compound & case & theory & remark & result \\
\hline
amorphous GaZnO_x (Ga/Zn = 5/1) & hydroxyl's O at interstitial H (charge +1) & r2SCAN with a full core hole & such values missed their lab check; a learned potential made the glass; some sites include a lasting rearrangement of the glass & O K-edge XAS centroid (528–548 eV, 1 eV broadening, calibrated to the measured ZnO peak), averaged over the 3 sites bonded to 2 Ga and 1 Zn 539.39 eV; O K-edge XAS centroid (528–548 eV, 1 eV broadening, calibrated to the measured ZnO peak), averaged over the 4 sites bonded to 1 Ga and 1 Zn 539.46 eV; O K-edge onset shift relative to the same atom without the defect, averaged over 33 sites 1.80 eV; shift in the O K-edge onset energy relative to the same atom in the defect-free structure, lowest value among 33 sites 0.83 eV; O K-edge absorption onset shift relative to the same atom without the defect, maximum over 33 sites 3.08 eV; O K-edge NEXAFS onset shift scatter (1σ, N = 33 sites) 0.51 eV \\
In-Ga-Zn oxide (amorphous, 4:1:1 metal atomic ratio) & random O atom, defects: none & LAK with a full core hole on r2SCAN geometries & such values missed their lab check; a learned potential made the glass & centroid of the O K-edge X-ray absorption spectrum between 528 and 548 eV, broadened by 1 eV, aligned to the experimental peak of ZnO and averaged over 56 sites 538.30 eV; O K-edge absorption centroid (528–548 eV, 1 eV broadening, calibrated to the measured ZnO peak, minimum over 56 sites) 537.65 eV; normalized first moment of the O K-edge XAS over 528–548 eV (1 eV broadening, energy axis aligned to the experimental ZnO peak, highest of 56 sites) 538.94 eV; site-to-site scatter of the normalized first moment of the O K-edge absorption spectrum (1σ, 56 sites) 0.29 eV; O K-edge XAS centroid (528–548 eV, 1 eV broadening, calibrated to the measured ZnO peak), averaged over the 9 sites bonded to 2 In and 1 Ga 538.34 eV \\
amorphous InGaO_x (In/Ga = 1/1) & O atom (of those within 4 Å) whose 1s level changes most at an O vacancy (charge 0) & LAK with a full core hole on r2SCAN geometries & such values missed their lab check; a learned potential made the glass; some sites may ionize in a larger cell; some sites aren't minima in HSE06; some sites include a lasting rearrangement of the glass & O K-edge XAS centroid (528–548 eV, 1 eV broadening, calibrated to the measured ZnO peak), averaged over the 3 sites bonded to 3 In and 1 Ga 538.29 eV; O K-edge XAS centroid (528–548 eV, 1 eV broadening, calibrated to the measured ZnO peak), averaged over the 5 sites bonded to 1 In and 2 Ga 538.99 eV; O K-edge onset shift relative to the same atom without the defect, averaged over 32 sites -0.32 eV; shift in the O K-edge onset energy relative to the same atom in the defect-free structure, lowest value among 32 sites -1.28 eV; O K-edge absorption onset shift relative to the same atom without the defect, maximum over 32 sites 0.43 eV; O K-edge NEXAFS onset shift scatter (1σ, N = 32 sites) 0.34 eV \\
In-Ga-Zn oxide (amorphous, 2:2:1 metal atomic ratio) & hydroxyl's O at interstitial H (charge +1) & LAK with a full core hole on r2SCAN geometries & such values missed their lab check; a learned potential made the glass; some sites include a lasting rearrangement of the glass & centroid of the O K-edge X-ray absorption spectrum between 528 and 548 eV, broadened by 1 eV, aligned to the experimental peak of ZnO and averaged over 33 sites 539.44 eV; O K-edge absorption centroid (528–548 eV, 1 eV broadening, calibrated to the measured ZnO peak, minimum over 33 sites) 538.94 eV; normalized first moment of the O K-edge XAS over 528–548 eV (1 eV broadening, energy axis aligned to the experimental ZnO peak, highest of 33 sites) 540.22 eV; site-to-site scatter of the normalized first moment of the O K-edge absorption spectrum (1σ, 33 sites) 0.28 eV; site-averaged O K-edge XANES centroid for O coordinated by 2 Ga (3 sites, range 528–548 eV, broadening 1 eV, aligned to the experimental ZnO peak) 539.75 eV \\